Computed values

C10H24P2O4 (C2/m)
functional: rVV10
volume: 9.3 A^3/atom

C3Si (Imm2)
functional: DFT (PBEsol)
volume: 9.1 A^3/atom

C6H18Cl2N2Pd (C2/m)
functional: r²SCAN+rVV10
heat of formation: -0.33 eV atom⁻¹

CaMgPH (P63mc)
functional: MACE-MPA-0 (machine-learned potential)
volume: 18.5 A^3/atom

BaNiCu2 (R3m), -1% biaxial strain in the (0001) plane
functional: DFT-LDA
DOS within ~0.2 eV of E_F: 0.563 states/eV per atom
Fermi velocity averaged over the Fermi surface: 4.818 10⁵ m/s

Pd4Ni (R-3m), spin polarization neglected
functional: DFT-LDA
DOS within ~0.4 eV of E_F: 1.976 states/eV per atom

Sr4OSe3 (P4/mmm)
functional: CAM-B3LYP
computed electronic band gap: 5.49 eV

zeta-FeZn13, under biaxial strain of +1.2% in the (001) plane
functional: PET-OMat-S (machine-learned potential)
strain energy: 1.649 meV per atom
average in-plane stress (tensile positive): 1.477 GPa

Ga6PAs5 (R3)
functional: hybrid DFT (HSE06)
computed electronic band gap: 1.55 eV

MnGa2Se4 (I-4), spins parallel
functional: SOGGA
magnetic moment per atom: 0.71 μ_B/atom

Si2GeSn (Pmm2)
functional: GFN1-xTB (tight binding)
lowest zone-center optical phonon frequency (negative if imaginary): 56.99 cm-1

LaNbVSi2C (P4/mmm)
functional: TASK
DOS within ~0.4 eV of E_F: 0.483 states/eV per atom